Calculated properties

We ran r2SCAN on Hf_Si-O_N in β-silicon nitride (charge +1, on the N site with 3 Si at 1.73 Å, atom: N with 2 Si at 1.70 to 1.71 Å and 1 Hf at 1.97 Å, 2.0 Å from the defect) and found that its ground-state Bader charge of N is -2.09 e and its shift in the QTAIM atomic charge of N from its value in the defect-free crystal is 0.22 e.
We ran r2SCAN on N_O-Nb_Hf in monoclinic hafnium oxide (P21/c, no. 14) (charge 0, on the O site with 4 Hf at 2.14 to 2.25 Å, atom: N with 1 Nb at 1.94 Å and 3 Hf at 2.19 to 2.27 Å, part of the defect) and found that its ground-state Bader charge of N is -1.57 e.
We ran r2SCAN on Be_Ga-Si_Ga in wurtzite gallium nitride (in the q = 0 charge state) and found that its Bader charge of one N atom 1.0 Å from the defect center is -1.96 e, its Bader charge of one N atom 2.0 Å from the defect center is -1.74 e, its mean Bader charge on 2 N atoms at 2.4 Å from the defect centre is -1.86 e, its mean Bader charge on 4 Ga atoms at 2.7 Å from the defect centre is 1.61 e, its mean Bader charge on 2 N atoms at 2.9 Å from the defect centre is -1.74 e and its Bader charge of one N atom 3.3 Å from the defect center is -1.85 e.